At the HSE06 level, CdZnGeS4 in I-4, tetragonal shows a ΔEf of -0.63 eV atom⁻¹.
According to r2SCAN, MnZnGa in P4/nmm, tetragonal has a density of states within about 0.2 eV of the Fermi energy of 0.503 states/eV per atom, a spin polarization P close to the Fermi level of -24.17 % and a largest on-site spin moment of 3.294 μ_B.
According to r2SCAN, CsSrScI6 in P312, trigonal has a ΔEf of -1.85 eV atom⁻¹.
At the PBEsol level, RhIr in P-3m1 shows an ab-plane electron-phonon resistivity at 300 K of 10.39 μΩ·cm, a phonon-limited resistivity along the c axis at 300 K of 6.837 μΩ·cm, an electron-phonon coupling parameter of 0.519 and a 300 K electron mean free path of 4.901 nm.
At the r2SCAN+D3(BJ) level, SrN6 in Fddd, orthorhombic shows a mean atomic volume of 14.7 Å³/atom.
According to PBEsol, Sr2AuSb in Fm-3m has a ΔEf of -0.91 eV atom⁻¹.
At the MACE-MPA-0 (machine-learned potential) level, SrO (strontium monoxide) in P6_3/mmc, hexagonal (B4-type starting model) shows a total energy with respect to the NaCl-type structure of 47.06 meV/atom.
At the PBEsol level, TiNbAl2 in P4/mmm, tetragonal shows a second-order elastic constant C13 of 112.4 GPa, a second-order elastic constant C33 of 187.0 GPa, a second-order elastic constant C44 of 123.3 GPa and a ν_VRH of 0.310.